Calculated properties

DLPNO-CCSD(T)/CBS//B3LYP-D4 plus ωB97M-V/SMD solvation gives the aqueous cleavage of the Si-Si bond of Si(SiH3)(OH)F-SiH3 (a cluster model of silicon) by HF (3 further explicit waters, etchant at 1 mol/L, associative path) (remark: this method missed its lab check; the change with temperature is unreliable) a log10 of the Eyring rate constant per bond (s⁻¹) at 80 °C and 1 M etchant of -1.9.
PBE0-D3(BJ) predicts that the gas-phase reaction GaI3 + H2S → GaI2(SH) + HI (remark: not checked against measurements; the saddle lies below the separated products; the barrier from the reactants' complex may be much higher) has an enthalpy of activation at 298 K (one step, relative to separated reactants) of 20.2 kJ mol⁻¹ and an entropy of activation at 298 K and 1 bar (elementary step, from separated reactants) of -143 J/(mol K).